First-principles data

Hafnium substituting for aluminum complexed with magnesium substituting for aluminum (Hf_Al–Mg_Al) in alpha-alumina (charge -1, spin 1/2, about C3 symmetry, nucleus: O with 2 Al at 1.82 Å, 1 Mg at 2.13 Å and 1 Hf at 2.14 Å, 2.14 Å from the atom with the most spin, mean of 3 alike) was studied in r2SCAN on HSE06 geometries (remark: in a test radical the isotropic part was over 25% off the all-electron value), where its isotropic ¹⁷O hyperfine coupling a equals -13.8 MHz and its axial ¹⁷O hyperfine coupling b (A∥ = a + 2b) equals -2.68 MHz. Within r2SCAN on HSE06 geometries, hafnium substituting for silicon complexed with a copper interstitial defect (Hf_Si–Cu_i) in quartz (silica) (P3221) (charge +2, spin 1/2, about C1 symmetry, nucleus: O with 1 Si at 1.67 Å, 1 Cu at 1.89 Å and 1 Hf at 2.02 Å, 1.89 Å from the atom with the most spin) (remark: in a test radical the isotropic part was over 25% off the all-electron value) is found to have an isotropic ¹⁷O hyperfine coupling a of -32.1 MHz and an axial ¹⁷O hyperfine coupling b (A∥ = a + 2b) of -15.1 MHz. Barium substituting for hafnium complexed with sulfur substituting for oxygen (Ba_Hf–S_O) in baddeleyite-type hafnium oxide (charge -1, spin 1/2, on the O site with 3 Hf at a mean 2.08 Å, about C1 symmetry, nucleus: O with 3 Hf at 2.10 to 2.15 Å, 2.54 Å from the atom with the most spin) was studied in PBEsol on HSE06 geometries (remark: this charge is never the stable one), where its isotropic ¹⁷O hyperfine coupling a equals -11.3 MHz, its axial ¹⁷O hyperfine coupling b (A∥ = a + 2b) equals -8.92 MHz, its quadrupole coupling eQVzz/h of ¹⁷O equals 1.37 MHz and its net spin on the atom (in its Voronoi cell) equals 0.058 electrons. Germanium substituting for yttrium complexed with a missing oxygen atom (Ge_Y–v_O) in cubic yttrium oxide (Ia-3) (charge -2, spin 1/2, on the Y site with 6 O at a mean 2.28 Å, about C1 symmetry, nucleus: O with 3 Y at 2.15 to 2.23 Å, 3.29 Å from the atom with the most spin) was studied in r2SCAN on HSE06 geometries (remark: in a test radical the isotropic part was over 25% off the all-electron value), where its isotropic ¹⁷O hyperfine coupling a equals -18.2 MHz and its axial ¹⁷O hyperfine coupling b (A∥ = a + 2b) equals -4.27 MHz. Within DD-PBE0 on HSE06 geometries, B on Mg's site next to Na on Mg's site in MgO (Fm-3m) (charge +1, spin 1/2, about C1 symmetry, nucleus: O with 6 Mg at 2.10 to 2.17 Å, 2.68 Å from the atom with the most spin) is found to have an isotropic ¹⁷O hyperfine coupling a of -19.6 MHz, an axial ¹⁷O hyperfine coupling b (A∥ = a + 2b) of -18.5 MHz, a quadrupole coupling eQVzz/h of ¹⁷O of -2.05 MHz and a net spin on the atom (in its Voronoi cell) of 0.107 electrons. Within DD-PBE0 on HSE06 geometries, B on Si's site next to C on N's site in Si2N2O (Cmc21) (charge -1, spin 1/2, about C1 symmetry, nucleus: O with 1 B at 1.49 Å and 1 Si at 1.59 Å, 2.56 Å from the atom with the most spin) is found to have an isotropic ¹⁷O hyperfine coupling a of -14.9 MHz, an axial ¹⁷O hyperfine coupling b (A∥ = a + 2b) of -4.39 MHz, a quadrupole coupling eQVzz/h of ¹⁷O of -6.47 MHz and a net spin on the atom (in its Voronoi cell) of 0.026 electrons. Within PBEsol on HSE06 geometries, fluorine substituting for oxygen complexed with a hydrogen interstitial defect (F_O–H_i) in zircon-type hafnium silicate (charge -1, spin 1/2, about C1 symmetry, nucleus: O with 1 Si at 1.67 Å and 2 Hf at 2.09 to 2.14 Å, 4.73 Å from the atom with the most spin) (remark: this charge is never the stable one) is found to have an isotropic ¹⁷O hyperfine coupling a of -7.62 MHz, an axial ¹⁷O hyperfine coupling b (A∥ = a + 2b) of -0.86 MHz, a quadrupole coupling eQVzz/h of ¹⁷O of 2.29 MHz and a net spin on the atom (in its Voronoi cell) of 0.006 electrons. Within r2SCAN on HSE06 geometries, yttrium substituting for germanium complexed with yttrium substituting for germanium (Y_Ge–Y_Ge) in α-quartz germanium dioxide (charge -1, spin 1/2, about C1 symmetry, nucleus: O with 2 Ge at 1.74 to 1.75 Å, 2.65 Å from the atom with the most spin) (remark: this charge is never the stable one; in a test radical the isotropic part was over 25% off the all-electron value) is found to have an isotropic ¹⁷O hyperfine coupling a of -3.32 MHz and an axial ¹⁷O hyperfine coupling b (A∥ = a + 2b) of -7.51 MHz.